DFT results

Ga4PAsSb2 (Amm2) by HSE06 -> calculated largest eigenvalue gap in the neighborhood of the Fermi level 0.712 eV, calculated E_LUMO − E_HOMO 0.712 eV